Computed values

[DFT (r2SCAN)] reduced-density amorphous InGaZnO4 (ρ = 5.53 g cm⁻³), O atom (bonded to 3 In and 1 Ga; 2.72 Å from the defect) at an O vacancy (charge +2; the missing O was bonded to 2 Ga and 3 Zn; nearest metals Zn at 2.1 Å, Ga at 2.2 Å, Zn at 2.4 Å, Zn at 2.4 Å and Ga at 2.8 Å) (remark: not checked against measurements; a learned potential made the glass; includes a lasting rearrangement of the glass; without the cell's charged background, about 0.2 eV higher per unit of positive charge; with the core hole its sign may differ): O 1s binding energy shift in the initial-state approximation, relative to the O mean in the pristine film = 0.12 eV, initial-state O 1s core-level binding energy shift relative to the same atom in the defect-free structure = -0.51 eV